Calculated properties

MgSnN2 (space group I-42d) was studied in r2SCAN, where its shear modulus G equals 65 GPa and its elastic modulus (E) equals 167 GPa.